Computed values

compound; symmetry; case; functional; remark; result; measured
CuAl₃; R-3m; -; DFT-PBE; -; c-axis resistivity–mean free path product 6.783 10⁻¹⁶ Ω m²; -
corundum-type In2O3; R-3c; +1.5% biaxial strain in the (0001) plane; PBE0@PBE; -; theoretical band gap 3.19 eV; unstrained In2O3 (corundum (α), R-3c): optical gap = 3.7 eV
MoO₂Br₂; Cc; [001]–[010] shear strain: +1.5%; rev-vdW-DF2; -; "mh* (harmonic average over directions) 1.384 m0; strain energy 0.369 meV per atom; shear stress component 0.348 GPa"; -
PbTi2SnO6; P4/mmm; -; MACE-MPA-0+D3(BJ) (machine-learned potential); without LO-TO splitting; top zone-centre optical mode 670 cm^-1; -
Ta₃Mo; P4/mmm; -1.5% (001) biaxial strain; DFT (LDA); -; lowest ω_opt(Γ) (< 0 if imaginary) 132.4 cm^-1; -
TaNbP2; Pmma; -; DFT-PBE; -; average DOS within approximately ±0.2 eV of the Fermi level 0.600 states/eV per atom; -
rock-salt SiC; Fm-3m; +1% biaxial strain in the (001) plane; PET-MAD-S 1.6 (machine-learned potential); -; "strain energy 2.479 meV per atom; ⟨σ∥⟩ (tension positive) 4.667 GPa"; -
LaLuO₃; P3m1; -; SevenNet-0 (machine-learned potential); -; lowest ω_opt(Γ) (< 0 if imaginary) 88.94 cm^-1; -